First-principles data

crystal, theory, remark, result
a-Sn₁₉.₅In₁₆.₆O₆₃.₉, r2SCAN+rVV10, a learned potential made the glass, dens. 6.728 g/cc; E 119 GPa; average coordination number of the cations 5.81; average bond length 2.112 Å; formation energy relative to the pure elements -1.78 eV/atom
a-Hf₁₈.₉Al₁₀.₅Si₅.₆O₆₄.₉, r2SCAN+rVV10, a learned potential made the glass, dens. 6.628 g/cc; E 135 GPa; average coordination number of the cations 5.47; average bond length 1.973 Å; formation energy relative to the pure elements -3.44 eV/atom
a-Nb₂₃.₅Ga₇O₆₉.₄, r2SCAN with HSE06's shift, a learned potential made the glass, computed optical band gap (Tauc) 4.38 eV; n at 633 nm 2.037
a-In₂₅.₃Ga₈.₇Mg₇.₅O₅₈.₅, r2SCAN+rVV10, a learned potential made the glass, dens. 5.981 g/cc; E 106 GPa; average coordination number of the cations 5.18; average bond length 2.086 Å; formation energy relative to the pure elements -1.98 eV/atom